Computed values

Q: What does HSE06 (partly with r²SCAN force constants) + T-matrix give for the point defect Fe_{C} in 4H-carborundum (polytype 4H, neutral defect, Fe relaxed away from the quasi-cubic C position, resembling a vacancy–interstitial pair) (remark: not checked against measurements; from a small supercell, whose images affect the defect strongly)?
A: The lowest resonant phonon-scattering frequency (sharp or broad, from the scattering phase shifts) is 4.4 THz.